Calculated properties

With SevenNet-l3i5 (machine-learned potential), we obtain for a neutral Sn vacancy defect (VSn) (site 5 of 5) in Si7Sn5 (P3m1) (tin-rich, 36 atoms/cell) a formation energy of 2.38 eV.
With PET-OMat-S (machine-learned potential), we obtain for Pt2SSeTe2 (P3m1) a cell volume per atom of 22.8 Å3/atom.
Calculations on Cd3HgSeS3 (Pm) with PBE+D3 yield a hole effective mass (harmonic mean over directions) of 0.181 m₀.
Calculations on a 2D sheet of Bi4S5Sb2Te4 with DFT-PBEsol yield a VBM depth below vacuum of 5.42 eV.
Calculations on S2WZr (Pmm2) with DFT-PBE yield a near-Fermi-level density of states (DOS, window half-width ≈ 0.4 eV) of 0.541 states/eV per atom.
With SevenNet-l3i5 (machine-learned potential), we obtain for GaRu3 (P6_3/mmc) a lowest q = 0 optical phonon frequency ν_opt (minus sign if imaginary) of 42.11 cm⁻¹.
Calculations on the (100) surface of InGa2PAs2 (Imm2) (8.1 Å film) with MACE-MPA-0+D3(BJ) (machine-learned potential) yield a surface energy of 0.77 J/m².
With DFT-PBEsol, we obtain for the (100) surface of LuNi2B2C (I4/mmm) (6.8 Å film) an electron work function of 4.08 eV.
With DFT-PBEsol, we obtain for a neutral Ga vacancy defect (VGa) in CuPt-ordered AlAs2Ga (R3m) (pure-element reservoirs, 28-atom supercell) a formation energy of 3.58 eV.
Calculations on a 2D sheet of 1T-tin(IV) sulfide (2 layers thick) with PBE+D3(BJ) yield a calculated minimum vertical band gap of 1.750 eV. When bulk SnS2 (CdI2 type, P-3m1) is measured, the smallest direct gap is 2.88 eV (single crystal, forbidden direct transitions, optical absorption).
Calculations on a neutral Ti vacancy defect (VTi) in half-Heusler titanium nickel tin (supercell of 24 atoms) with DFT-PBEsol (remark: doubtful) yield a M_tot per cell of 0.487 μB and a largest on-site spin moment of 0.041 μB.
Calculations on the (100) surface of PtPdGe2 (Pmn21) (7.3 Å film) with DFT-PBE yield a near-Fermi-level density of states (DOS, window half-width ≈ 0.2 eV) of 0.428 states/eV per atom.
With DFT-r2SCAN, we obtain for Ge2Ni2Pd4Sn (Pm) a mean bond length at the Ge site for 9-fold coordination of 2.517 Å and a mean bond length at the Sn site for 9-fold coordination of 2.704 Å.
Calculations on a 2D sheet of Ga2SeTe (R3m) (3 layers thick) with HSE06@PBE (remark: doubtful) yield a VBM depth below vacuum of 4.74 eV.
Calculations on GeSn(10-10) (P6_3/mmc) (13.3 Å slab) with DFT-PBEsol yield an average nearest-neighbour interatomic distance of 2.801 Å, a z_max − z_min of the slab's atomic positions of 10.81 Å and a minimum atomic pair distance r_min of 2.667 Å.
With HSE06@PBE, we obtain for AlInSb2(11-20) (P3m1) (6.7 Å slab) a calculated band gap of 0.98 eV.
With DFT-PBE, we obtain for AgCuGa2O4(11-20) (P-6m2) (7.5 Å slab) (remark: doubtful: it includes the strain energy of another functional's geometry) a surface energy of 1.13 J/m².
Calculations on As2GaIn (P3m1) with DFT-r2SCAN yield a cell volume per atom of 25.6 Å3/atom.
With DFT-PBEsol, we obtain for Al3GaPAs2Sb (Cm) a ΔE_f of -0.33 eV atom⁻¹.
Calculations on dicopper oxide (Cu2O) (Pn-3m) with revPBE yield a calculated widest band gap in the vicinity of the Fermi level of 0.375 eV and a calculated E_LUMO − E_HOMO of 0.375 eV. In experiments on it, the band gap is 2.02 eV.
Calculations on a (001)-oriented surface of silicon (Si) (H-terminated 5.4 Å slab) with AM05 yield a conduction band minimum below the vacuum level of 3.35 eV.
Calculations on a neutral O vacancy defect (VO) (4-fold site) in Cd2HfO6Zr (R3) (pure-element reservoirs, 30-atom supercell) with DFT-PBE yield a formation energy of 3.22 eV.
Calculations on the (11-20) surface of In2Ga2AlSb5 (R3m) (4.5 Å film) with DFT-HSE06 yield a VBM depth below vacuum of 5.27 eV.
Calculations on neutral Ga on the In site (GaIn) (site 3 of 3) in As5Ga2In3 (Cm) (supercell of 30 atoms) with DFT-PBE yield an average outward movement of the atoms coordinating the defect site of -0.137 Å and a maximum atomic displacement in the host lattice of 0.141 Å.